According to hybrid DFT (HSE06), monoclinic Cs₅HBrF₃ (Cm) (remark: doubtful: it includes the strain energy of another functional's geometry) has a ΔH$_{mix}$ relative to Cs$_5$HF$_4$ (C2/m) and Cs$_5$HBr$_4$ (C2/m) of 31.79 meV atom⁻¹.